At the DFT (LDA) level, B20 AlPt [P2₁3] shows a density of states within about 0.4 eV of the Fermi energy of 0.242 states/eV per atom.
At the PET-MAD-S 1.6 (machine-learned potential) level, a neutral molybdenum vacancy defect (v(Mo)) in MoTiBa₂O₆ [Fm3̄m] (40-atom supercell, referenced to the pure elements) shows a formation enthalpy of 2.98 eV.
According to DFT (LDA), the (110) surface of Ni3InAl2 [P4/mmm] (4.1 Å film) (remark: doubtful: it includes the strain energy of another functional's geometry) has a surface energy σ of 1.80 J m⁻².
According to DFT-PBEsol, the (110) surface of ZnCuRhHf [F4̄3m] (6.6 Å thick) has a surface energy σ of 1.75 J m⁻².
According to PET-OMat-S (machine-learned potential), an arsenic atom occupying a sulfur lattice site (As(S)) (site 1 of 3) in Sn₃WS₅Se₃ [Cm] (substitution level 1/10) has a substitution energy of 1.40 eV.
According to AM05, the (112̄0) surface of Ni₄PdCo [P3m1] (7.6 Å thick) has a net magnetization of 0.80 Bohr magnetons per atom.
At the DFT-r2SCAN level, an antimony atom occupying a lead lattice site (Sb(Pb)) (site 7 of 9) in PGO [P3] (substitution level 1/15) shows a net magnetic moment of the simulation cell (spin only) of 1 μ_B and a maximum atom-resolved spin moment of 0.024 μ_B.
According to DFT-r2SCAN, AgSO4 [I-4] has a calculated band-gap energy of 0.00 eV.
At the r2SCAN+rVV10 level, the (010) surface of Sc3RhGaAl2Sn2 [Amm2] (17.9 Å film) shows an electron work function of 3.91 eV.
At the MACE-MPA-0 (machine-learned potential) level, Pd₃CrTi₄ [P4/mmm] shows a bulk modulus K of 153 GPa.
At the DFT-PBEsol level, a copper atom occupying a zinc lattice site (Cu(Zn)) (4-fold site) in Zn₄KP₃ [R3̄m] (substitution level 1/16) shows a substitution energy of 0.27 eV.
At the WC level, the (112̄0) surface of ordered MgS₀.₅Te₀.₅ [R3m] (6.4 Å thick) shows an E_vac − E_CBM of 3.28 eV.